Computed values

| Formula | Functional | Length of the breaking I-Si bond in the transition state [Å] | Magnitude of the imaginary vibrational wavenumber at the saddle point, slab kept rigid [cm-1] | net QTAIM charge on the adsorbate in the transition state [e] | E_ZPE(TS) − E_ZPE(IS) [eV] |
|---|---|---|---|---|---|
| the reaction SiI2* → SiI* + I* on Si-terminated hexagonal MoSi2(10-11) | rev-vdW-DF2 | 2.83 | 8 | -0.32 | -0.01 |